Simulation summary

formula, symmetry, case, expt., method, remark, result
BaNi2PAs, "I4mm, #107", -, -, PET-OMat-S (machine-learned potential), -, lowest Γ-point phonon frequency excluding acoustic modes (imaginary reported as negative) 48.24 cm^-1
TiNbGe2Si2, "C2, #5", "(100) face, 4.3 Å thick film", -, revPBE, -, WF 4.1 eV
TiPt3, -, "slab cut parallel to the (111) plane, approximately 9 Å thick, with Ir on the outermost Pt sites", -, vdW-DF-cx, -, density of states within about 0.2 eV of the Fermi energy 0.859 states/eV per atom
SiC, "Pmma, #51", "(100) face, 6.0 Å thick film", "SiC (6H, P63mc): work function = 4.7 eV (300 K, n-type)", r2SCAN meta-GGA, -, WF 4.4 eV
IrNiAs, "P4/nmm, #129", "neutral As_Ir defect, 24-atom supercell", -, GGA-PBEsol, -, mean outward displacement of first-shell atoms from the defect site 0.029 Å; maximum displacement of a host atom from its unrelaxed position 0.276 Å
Sc2GaN3, -, "slab cut parallel to the (10-10) plane, film thickness ~8 Å, {211}-oriented with respect to the parent cubic axes", -, GGA-PBEsol, -, theoretical band gap 0.8 eV
Tl2O, R-3m, "sheet, 3 layers", -, PET-OMat-S+D3(BJ) (machine-learned potential), -, cleaving energy 0.4 J/m^2
CuAlSe2, Amm2, "Si substituting for Al, 1 in 9", -, PBE+rVV10L, doubtful: it includes the strain energy of another functional's geometry, substitution energy E_sub 1.4 eV
α-Bi, -, "(11-20) face, 4.6 Å thick film", Bi (phase not stated): mean surface energy = 0.55 J/m² (523 K), PBEsol+D3(BJ), doubtful: it includes the strain energy of another functional's geometry, γ_surf 0.6 J/m^2
rock-salt KI, -, "(001) face, 14.0 Å thick film", KI (Fm-3m): electron affinity = 1.1 eV, DFT-LDA, -, conduction band minimum below the vacuum level 1.9 eV
Li2SnN2, "P-3m1, #164", "(10-11) face, 5.1 Å thick film", -, GGA-PBEsol, -, conduction band minimum below the vacuum level 2.8 eV
γ-Ge3N4, "Fd-3m, #227", -, "Ge3N4 (phase not stated): formation enthalpy = -65.3 kJ/mol, or -0.0967 eV/atom (298 K)", rSCAN, doubtful: it includes the strain energy of another functional's geometry, formation energy from the elements -0.1 eV/atom
hcp Ni, "P6_3/mmc, #194", "(10-10) face, 10.6 Å thick film", Ni (Fm-3m): work function = 5.2 eV (typical value), vdW-DF-cx, -, WF 4.8 eV
ordered Ge0.5Sn1.5SiN4, "C2, #5", "neutral Si_Sn defect (site 2 of 2), 28-atom supercell, referenced to the pure elements", -, GGA-PBEsol, doubtful, E_form -3.3 eV
WZ InP, -, "(10-10) face, 14.3 Å thick film", InP (F-43m): electron affinity = 4.4 eV (300 K), DFT-LDA, -, conduction band minimum below the vacuum level 4.4 eV
Ga3PAs2, "P3m1, #156", "neutral P_Ga defect (site 3 of 6), 36-atom supercell", -, HSE06 hybrid DFT, "doubtful: the step to a band edge, which was taken from another method's bands, may not hold here", theoretical HOMO-LUMO gap 0.338 eV
BeTe, "F-43m, #216", "(110) face, 5.9 Å thick film", -, GGA-PBE, -, conduction band minimum below the vacuum level 4.3 eV
MnCoPb, "P6_3/mmc, #194", "(11-20) face, 6.7 Å thick film", -, GGA-PBE, -, magnetic moment per atom 1.7 μB/atom
TaNbVN3, P-6, "S substituting for N, 11.1% S", -, GGA-PBEsol, -, unit-cell parameter a 5.168 Å; c 2.849 Å; mean dopant-site bond length (CN = 5) 2.299 Å; change in average atomic volume 5.647 %
ordered MoSe1.25S0.75, "Cm, #8", "neutral V_S defect (site 3 of 3), 24-atom supercell, referenced to the pure elements", -, r2SCAN+D3(BJ), -, E_form 3.6 eV
MgO, -, "(110) face, 6.0 Å thick film", MgO (Fm-3m): ionisation energy = 9.1 eV (UPS), HSE06@PBE, -, ionization potential 6.1 eV
WSeTe, "P6_3mc, #186", "freestanding sheet, 1 monolayer", -, GGA-PBE, -, theoretical lowest direct band-gap energy E_dir 1.296 eV
ordered W0.75Mo0.25Te2, "Pm, #6", "Bi_Te defect (site 6 of 8), 6.25% Bi-doped", -, PBE+D3(BJ), -, unit-cell parameter a 6.281 Å; b 3.476 Å; c 13.39 Å; mean dopant-site bond length (CN = 3) 2.843 Å; change in average atomic volume -0.337 %
TiCrTe4, "C2/m, #12", -, -, rev-vdW-DF2, -, density of states within about 0.2 eV of the Fermi energy 0.414 states/eV per atom; spin polarization near the Fermi level 34.44 %; highest spin moment of any atom 2.660 Bohr magnetons
A15 V3Si, "Pm-3n, #223", -, -, r2SCAN+rVV10, -, density of states within about 0.4 eV of the Fermi energy 1.187 states/eV per atom
PdNiSi2, "P2_1/m, #11", "(010) face, 5.1 Å thick film", -, GGA-PBE, -, mean nearest-neighbour distance 2.292 Å; separation of the film's two opposite outermost atomic planes 3.367 Å; shortest nearest-neighbor distance 2.230 Å
ordered Mg0.25Zn0.75O, "Pm, #6", -, -, GGA-PBE, -, hole effective mass (harmonic mean over directions) 0.653 m_e
ordered Ga0.25Al0.75P0.75As0.25, "R3m, #160", -, -, r2SCAN+rVV10, doubtful: it includes the strain energy of another functional's geometry, formation energy from the elements -0.6 eV/atom
ordered Sc0.5In0.5N, "P3m1, #156", "neutral V_N defect (next to 3 In and 1 Sc), -2% biaxial (0001) strain, 36-atom supercell, elemental reference states", -, MACE-MPA-0 (machine-learned potential), -, E_form 1.0 eV
ilmenite-type LiNbO3, "R-3, #148", "(0001) face, 9.5 Å thick film", -, HSE06@PBE, -, ionization potential 7.9 eV
Ga5N2Sb3, "C2, #5", -, -, PBEsol+D3(BJ), -, theoretical band gap 0.0 eV
epsilon-Au3In, -, "neutral V_In defect, 32-atom supercell", -, r2SCAN meta-GGA, -, density of states within about 0.4 eV of the Fermi energy 0.306 states/eV per atom